Simulation summary

Q: What does r²SCAN give for titanium tantalum molybdenum silicide (TiTaMo₂Si₈) in C222, no. 21?
A: The formation energy is -0.42 eV/atom.

Task: estimate the LDA result for Ta substituting for Ir (site 1 of 2) in WIr3O8 in Immm (1 in 6) (remark: doubtful: it includes the strain energy of another functional's geometry).
Answer: substitution energy -5.82 eV